{"formula": "GaN(0001) covered by Pd₂As", "xc": "r2SCAN with HSE06 band edges", "remark": "this method failed its lab check", "electron barrier height [eV]": 0.94, "hole barrier height [eV]": 2.21}